{"formula": "InGaZnO₄ (amorphous, quench rate = 270 K/ps)", "case": "In atom (neighbours O at 2.03, 2.07, 2.11, 2.32 and 2.49 Å; nearest metal Zn at 3.14 Å; 4.53 Å from the defect) at an O vacancy (charge +1; the missing O was bonded to 1 In and 2 Zn; nearest metals Zn at 1.7 Å, In at 1.9 Å, Zn at 2.3 Å, In at 3.3 Å and Zn at 3.3 Å)", "xc": "r²SCAN", "remark": "not checked against measurements; a learned potential made the glass; it may ionize in a larger cell; this method's Ga and In couplings were 30 to 70% too small in two measured radicals; the isotropic part lacks core polarization; this form is never the stable one in HSE06", "isotropic ¹¹⁵In hyperfine coupling [MHz]": 68.3, "principal ¹¹⁵In hyperfine value (smallest in size) [MHz]": 67.4, "principal ¹¹⁵In hyperfine value (middle in size) [MHz]": 67.9, "principal ¹¹⁵In hyperfine value (largest in size) [MHz]": 69.5}
{"formula": "R3m InGaZnO₄ with 25% of the Zn atoms replaced by Nb (3.1×10²¹ cm⁻³)", "case": "crystal with Ga and Zn in separate layers, periodic array of neutral dopants, at the undoped r2SCAN lattice, no spin-orbit coupling", "xc": "HSE06 on r2SCAN geometries", "remark": "not checked against measurements; the valence band edge is ill-defined", "shift on doping of the fourth-lowest level into which the valence band edge splits (majority spin) [eV]": -0.377, "spectral weight of the fourth-lowest level into which the valence band edge splits (majority spin) [%]": 21, "shift on doping of the fifth-lowest level into which the valence band edge splits (majority spin) [eV]": 6.356, "spectral weight of the fifth-lowest level into which the valence band edge splits (majority spin) [%]": 12}
{"formula": "bare Cu(111)", "case": "surface Cu atom (bonded to 9 Cu, and to Ge of the adsorbate; level with the adsorbate-free surface's top heavy atom) beside intact adsorbed GeH2, coverage 1.14 per nm²", "xc": "PBEsol ΔSCF on r2SCAN+rVV10 geometries", "remark": "its lab check passed, but had no case like this; at best metastable, as a reacted form is lower", "core-level Cu 2p3/2 binding energy (from the Fermi level, calibrated to one measured line) [eV]": 932.88, "core-level Cu 2p3/2 binding-energy shift (relative to the substrate's own line) [eV]": 0.07}
{"formula": "scandium trialuminide", "sg": "Pm3̄m", "case": "substitutional Ga on the Sc sublattice at an anti-phase boundary on (111), with a shift of 1/2[1-10]", "xc": "r2SCAN (VASP)", "Bader charge of Ga (on the site nearest the fault plane) [e]": -0.7, "shortest Ga-Al distance (on the site nearest the fault plane) [Å]": 2.808, "displacement of Ga off its site (on the site nearest the fault plane) [Å]": 0.27, "Bader charge of Ga (far from the fault) [e]": -0.5, "shortest Ga-Al distance (far from the fault) [Å]": 2.850, "displacement of Ga off its site (far from the fault) [Å]": 0.00}